O-vacancy defect in low-density a-InGaZnO₄ (4.75 g cm⁻³), 168-atom sample no. 6 / r2SCAN + transition-state theory (remark: a learned potential made the glass; not checked against measurements) / log10 D (cm²/s) at 100 °C, q = +2 -23.7 / log10 D (cm²/s) at 200 °C, q = +2 -19.0 / log10 D (cm²/s) at 300 °C, q = +2 -15.8 / log10 D (cm²/s) at 400 °C, q = +2 -13.5